{"compound": "gaseous Ir(PF3)4⁻", "system": "singlet, anion of: tetrakis(trifluorophosphine)iridium", "method": "ωB97X-D3(BJ)", "Ir-P distance (center to ligand) [Å]": 2.166, "smallest P-Ir-P angle [degrees]": 109, "largest P-Ir-P angle [degrees]": 110}